Relaxed structures from a DFT study of these cases:
- dimethylbis(methylcyclopentadienyl)hafnium adsorbed on TiN(111), with a full layer of O in the places of the next N, and H on one O in three
- the reaction O-H* + Hf(MeCp)2Me2 → O-Hf(MeCp)2Me* + CH4 (Hf(MeCp)2Me2 = dimethylbis(methylcyclopentadienyl)hafnium) on TiN(111), with a full layer of O in the places of the next N, and H on one O in three
- the reaction O-H* + Hf(MeCp)2Me2 → O-Hf(MeCp)Me2* + MeCpH (Hf(MeCp)2Me2 = dimethylbis(methylcyclopentadienyl)hafnium) on TiN(111), with a full layer of O in the places of the next N, and H on one O in three

They can include metastable forms and reference structures, such as a clean host or a free molecule. Learned potentials proposed many of the starting structures, and made any amorphous part.

A slab (C8H19HfN63O42Ti84), relaxed in r2SCAN+rVV10 with the first 84 atoms held:
217
Lattice="13.6884 0 0 -6.8442 11.8545 0 0 0 32.5" pbc="T T F"
O 4.563 0 6
O 1.629 0.565 6
O 12.385 1.129 6
O 9.452 1.694 6
O 6.518 2.258 6
O 3.585 2.823 6
O 0.652 3.387 6
O -2.281 3.952 6
O 8.474 4.516 6
O 5.541 5.081 6
O 2.607 5.645 6
O -0.326 6.21 6
O -3.259 6.774 6
O 7.496 7.339 6
O 4.563 7.903 6
O 1.63 8.467 6
O -1.304 9.032 6
O -4.237 9.597 6
O 6.518 10.161 6
O 3.585 10.726 6
O 0.652 11.29 6
Ti 9.126 0 6.95
Ti 6.192 0.565 6.95
Ti 3.259 1.129 6.95
Ti 0.326 1.694 6.95
Ti 11.081 2.258 6.95
Ti 8.148 2.823 6.95
Ti 5.215 3.387 6.95
Ti 2.281 3.952 6.95
Ti -0.652 4.516 6.95
Ti 10.103 5.081 6.95
Ti 7.17 5.645 6.95
Ti 4.237 6.21 6.95
Ti 1.304 6.774 6.95
Ti -1.63 7.339 6.95
Ti -4.563 7.903 6.95
Ti 6.192 8.467 6.95
Ti 3.259 9.032 6.95
Ti 0.326 9.597 6.95
Ti -2.607 10.161 6.95
Ti -5.541 10.726 6.95
Ti 5.215 11.29 6.95
N 0 0 8.17
N 10.755 0.565 8.17
N 7.822 1.129 8.17
N 4.889 1.694 8.17
N 1.956 2.258 8.17
N -0.978 2.823 8.17
N 9.777 3.387 8.17
N 6.844 3.952 8.17
N 3.911 4.516 8.17
N 0.978 5.081 8.17
N -1.956 5.645 8.17
N 8.8 6.21 8.17
N 5.866 6.774 8.17
N 2.933 7.339 8.17
N 0 7.903 8.17
N -2.933 8.467 8.17
N 7.822 9.032 8.17
N 4.889 9.597 8.17
N 1.956 10.161 8.17
N -0.978 10.726 8.17
N -3.911 11.29 8.17
Ti 4.563 0 9.389
Ti 1.629 0.565 9.389
Ti 12.385 1.129 9.389
Ti 9.452 1.694 9.389
Ti 6.518 2.258 9.389
Ti 3.585 2.823 9.389
Ti 0.652 3.387 9.389
Ti -2.281 3.952 9.389
Ti 8.474 4.516 9.389
Ti 5.541 5.081 9.389
Ti 2.607 5.645 9.389
Ti -0.326 6.21 9.389
Ti -3.259 6.774 9.389
Ti 7.496 7.339 9.389
Ti 4.563 7.903 9.389
Ti 1.63 8.467 9.389
Ti -1.304 9.032 9.389
Ti -4.237 9.597 9.389
Ti 6.518 10.161 9.389
Ti 3.585 10.726 9.389
Ti 0.652 11.29 9.389
N 9.123 0.003 10.614
N 6.196 0.568 10.609
N 3.258 1.128 10.607
N 0.325 1.696 10.614
N 11.085 2.259 10.613
N 8.146 2.82 10.613
N 5.21 3.394 10.613
N 2.287 3.956 10.614
N -0.651 4.512 10.612
N 10.099 5.084 10.611
N 7.169 5.646 10.616
N 4.236 6.209 10.615
N 1.303 6.777 10.614
N -1.624 7.339 10.61
N 9.123 7.899 10.613
N 6.188 8.472 10.617
N 3.259 9.035 10.616
N 0.327 9.591 10.613
N -2.61 10.162 10.606
N -5.539 10.725 10.61
N 5.217 11.284 10.616
Ti 10.761 0.561 11.835
Ti 4.889 1.707 11.818
Ti 1.965 2.262 11.839
Ti -0.977 2.821 11.847
Ti 9.777 3.389 11.83
Ti 6.84 3.949 11.842
Ti 0.977 5.087 11.837
Ti -1.956 5.643 11.829
Ti 8.792 6.209 11.849
Ti 5.868 6.784 11.837
Ti 2.938 7.335 11.84
Ti -2.927 8.468 11.83
Ti 7.818 9.036 11.841
Ti 4.873 9.592 11.848
Ti 1.951 10.164 11.846
Ti -0.969 10.722 11.814
Ti -3.912 11.292 11.837
Ti -6.842 11.852 11.84
Ti 7.815 1.128 11.86
Ti 3.914 4.522 11.856
Ti 0.003 7.906 11.853
N 4.558 0 13.031
N -4.247 9.606 13.048
N 1.634 0.55 13.055
N 12.389 1.141 13.068
N 9.442 1.691 13.065
N 6.525 2.262 13.058
N 3.592 2.827 13.072
N 0.641 3.386 13.063
N -2.271 3.943 13.065
N 8.473 4.531 13.069
N 5.523 5.067 13.081
N 2.612 5.64 13.074
N -0.324 6.225 13.067
N -3.272 6.767 13.058
N 7.5 7.327 13.073
N 4.566 7.921 13.077
N 1.608 8.472 13.082
N -1.295 9.033 13.062
N 6.528 10.164 13.083
N 3.6 10.717 13.075
N 0.658 11.296 13.06
Ti 6.142 0.553 14.187
Ti 3.241 1.153 14.24
Ti 0.384 1.644 14.24
Ti 2.207 3.928 14.246
Ti -0.637 4.597 14.249
Ti 10.163 5.03 14.246
Ti -1.704 7.312 14.239
Ti -4.554 7.976 14.242
Ti -2.612 10.119 14.218
Ti 11.007 2.231 14.25
Ti 8.165 2.905 14.253
Ti 5.26 3.296 14.27
Ti 7.082 5.612 14.258
Ti 4.247 6.294 14.252
Ti 1.359 6.728 14.266
Ti 6.26 8.424 14.259
Ti 3.173 9.016 14.26
Ti 0.308 9.693 14.265
Ti -5.525 10.728 14.309
Ti 5.247 11.365 14.254
Ti 2.346 11.805 14.254
O 1.957 2.259 15.246
O -2.937 8.463 15.232
O 0.017 0.002 15.273
O 10.763 0.563 15.262
O 7.833 1.14 15.325
O 9.78 3.39 15.261
O 6.838 3.937 15.271
O 0.976 5.077 15.268
O -1.959 5.649 15.261
O 5.865 6.777 15.271
O 2.93 7.341 15.274
O 7.833 9.037 15.273
O 1.936 10.174 15.272
O -1.075 10.804 15.346
O 4.871 1.59 15.36
O -0.975 2.823 15.38
O 3.912 4.513 15.39
O 8.798 6.209 15.38
O -0.021 7.915 15.385
O 4.889 9.6 15.39
O -3.78 11.302 15.353
H 7.736 1.096 16.293
H -0.971 2.824 16.344
H 8.814 6.217 16.343
H -0.104 7.945 16.348
H 3.924 4.567 16.351
H 4.889 9.603 16.353
H 1.438 0.535 17.101
Hf -2.321 11.731 17.088
H 3.065 2.623 17.435
H -2.419 8.921 17.428
H 0.496 11.773 17.442
H -0.759 9.526 17.558
H 6.79 1.621 17.727
C 2.235 0.606 17.824
C 6.551 0.556 17.866
H -5.245 9.735 17.898
C -1.793 9.694 17.887
C 3.104 1.707 18.002
C -4.234 11.438 18.723
H 6.611 0.385 18.945
C -4.908 10.113 18.867
C 4.014 1.378 19.032
H -1.82 9.55 18.969
H -4.242 9.374 19.31
H 4.811 2.003 19.401
C 3.714 0.071 19.469
H -5.787 10.2 19.512
H -2.59 11.372 20.222

A slab (C8H19HfN63O42Ti84), relaxed in r2SCAN+rVV10 with the first 84 atoms held:
217
Lattice="13.6884 0 0 -6.8442 11.8545 0 0 0 32.5" pbc="T T F"
O 4.563 0 6
O 1.63 0.564 6
O 12.385 1.129 6
O 9.452 1.694 6
O 6.518 2.258 6
O 3.585 2.822 6
O 0.652 3.387 6
O -2.281 3.952 6
O 8.474 4.516 6
O 5.541 5.08 6
O 2.607 5.645 6
O -0.326 6.21 6
O -3.259 6.774 6
O 7.496 7.338 6
O 4.563 7.903 6
O 1.63 8.468 6
O -1.304 9.032 6
O -4.237 9.596 6
O 6.518 10.161 6
O 3.585 10.726 6
O 0.652 11.29 6
Ti 9.126 0 6.95
Ti 6.192 0.564 6.95
Ti 3.259 1.129 6.95
Ti 0.326 1.694 6.95
Ti 11.081 2.258 6.95
Ti 8.148 2.822 6.95
Ti 5.215 3.387 6.95
Ti 2.281 3.952 6.95
Ti -0.652 4.516 6.95
Ti 10.103 5.08 6.95
Ti 7.17 5.645 6.95
Ti 4.237 6.21 6.95
Ti 1.304 6.774 6.95
Ti -1.63 7.338 6.95
Ti -4.563 7.903 6.95
Ti 6.192 8.468 6.95
Ti 3.259 9.032 6.95
Ti 0.326 9.596 6.95
Ti -2.607 10.161 6.95
Ti -5.541 10.726 6.95
Ti 5.215 11.29 6.95
N 0 0 8.169
N 10.755 0.564 8.169
N 7.822 1.129 8.169
N 4.889 1.694 8.169
N 1.956 2.258 8.169
N -0.978 2.822 8.169
N 9.778 3.387 8.169
N 6.844 3.952 8.169
N 3.911 4.516 8.169
N 0.978 5.08 8.169
N -1.956 5.645 8.169
N 8.8 6.21 8.169
N 5.866 6.774 8.169
N 2.933 7.338 8.169
N 0 7.903 8.169
N -2.933 8.468 8.169
N 7.822 9.032 8.169
N 4.889 9.596 8.169
N 1.956 10.161 8.169
N -0.978 10.726 8.169
N -3.911 11.29 8.169
Ti 4.563 0 9.389
Ti 1.63 0.564 9.389
Ti 12.385 1.129 9.389
Ti 9.452 1.694 9.389
Ti 6.518 2.258 9.389
Ti 3.585 2.822 9.389
Ti 0.652 3.387 9.389
Ti -2.281 3.952 9.389
Ti 8.474 4.516 9.389
Ti 5.541 5.08 9.389
Ti 2.607 5.645 9.389
Ti -0.326 6.21 9.389
Ti -3.259 6.774 9.389
Ti 7.496 7.338 9.389
Ti 4.563 7.903 9.389
Ti 1.63 8.468 9.389
Ti -1.304 9.032 9.389
Ti -4.237 9.596 9.389
Ti 6.518 10.161 9.389
Ti 3.585 10.726 9.389
Ti 0.652 11.29 9.389
N 9.123 0.003 10.614
N 6.196 0.568 10.609
N 3.258 1.128 10.607
N 0.325 1.696 10.614
N 11.085 2.259 10.612
N 8.146 2.819 10.612
N 5.21 3.394 10.613
N 2.287 3.956 10.614
N -0.651 4.512 10.612
N 10.099 5.084 10.611
N 7.17 5.645 10.616
N 4.236 6.209 10.615
N 1.303 6.778 10.614
N -1.624 7.339 10.61
N 9.123 7.899 10.613
N 6.188 8.472 10.617
N 3.259 9.035 10.616
N 0.327 9.591 10.612
N -2.61 10.162 10.606
N -5.539 10.725 10.609
N 5.217 11.284 10.616
Ti 10.761 0.561 11.835
Ti 4.889 1.708 11.818
Ti 1.965 2.262 11.839
Ti -0.977 2.821 11.847
Ti 9.777 3.389 11.83
Ti 6.84 3.949 11.842
Ti 0.977 5.087 11.836
Ti -1.956 5.643 11.829
Ti 8.792 6.209 11.849
Ti 5.868 6.784 11.836
Ti 2.937 7.335 11.839
Ti -2.927 8.468 11.83
Ti 7.818 9.036 11.84
Ti 4.873 9.592 11.848
Ti 1.95 10.164 11.846
Ti -0.969 10.721 11.814
Ti -3.912 11.292 11.836
Ti -6.842 11.852 11.84
Ti 7.815 1.128 11.86
Ti 3.914 4.522 11.856
Ti 0.003 7.905 11.852
N 4.558 0 13.03
N -4.247 9.606 13.048
N 1.633 0.549 13.055
N 12.388 1.141 13.068
N 9.442 1.691 13.065
N 6.525 2.262 13.058
N 3.592 2.827 13.072
N 0.641 3.386 13.063
N -2.271 3.943 13.065
N 8.473 4.531 13.069
N 5.523 5.067 13.081
N 2.612 5.641 13.074
N -0.324 6.225 13.067
N -3.273 6.767 13.058
N 7.5 7.327 13.073
N 4.566 7.921 13.077
N 1.607 8.472 13.082
N -1.295 9.033 13.062
N 6.528 10.164 13.083
N 3.6 10.717 13.074
N 0.658 11.296 13.06
Ti 6.143 0.553 14.187
Ti 3.241 1.154 14.239
Ti 0.383 1.643 14.24
Ti 2.207 3.928 14.246
Ti -0.636 4.597 14.249
Ti 10.163 5.03 14.246
Ti -1.705 7.312 14.24
Ti -4.555 7.977 14.242
Ti -2.612 10.119 14.219
Ti 11.007 2.231 14.25
Ti 8.165 2.905 14.252
Ti 5.26 3.295 14.27
Ti 7.082 5.612 14.258
Ti 4.247 6.294 14.251
Ti 1.36 6.728 14.265
Ti 6.26 8.424 14.258
Ti 3.173 9.016 14.26
Ti 0.307 9.694 14.265
Ti -5.524 10.728 14.31
Ti 5.247 11.365 14.254
Ti 2.346 11.805 14.254
O 1.957 2.26 15.246
O -2.937 8.463 15.232
O 0.017 0.002 15.273
O 10.763 0.563 15.262
O 7.832 1.14 15.326
O 9.78 3.39 15.261
O 6.837 3.938 15.271
O 0.976 5.077 15.268
O -1.959 5.649 15.261
O 5.865 6.777 15.271
O 2.929 7.341 15.274
O 7.833 9.037 15.273
O 1.936 10.174 15.272
O -1.075 10.805 15.346
O 4.87 1.59 15.36
O -0.975 2.823 15.38
O 3.912 4.513 15.389
O 8.798 6.209 15.38
O -0.021 7.914 15.385
O 4.889 9.6 15.39
O -3.781 11.302 15.354
H 7.735 1.095 16.294
H -0.971 2.826 16.344
H 8.813 6.218 16.343
H -0.102 7.942 16.347
H 3.924 4.569 16.35
H 4.889 9.604 16.353
H 1.434 0.546 17.102
Hf -2.326 11.737 17.088
H 3.066 2.632 17.427
H -2.446 8.927 17.44
H 0.492 11.766 17.441
H -0.78 9.517 17.552
H 6.792 1.616 17.729
C 2.232 0.617 17.825
C 6.55 0.552 17.866
C -1.809 9.698 17.888
H -5.27 9.756 17.915
C 3.103 1.718 17.997
C -4.238 11.452 18.727
H 6.608 0.379 18.946
C -4.918 10.131 18.879
C 4.014 1.392 19.027
H -1.829 9.561 18.971
H -4.249 9.388 19.313
H 4.813 2.016 19.393
C 3.711 0.086 19.469
H -5.787 10.224 19.537
H -2.593 11.389 20.224
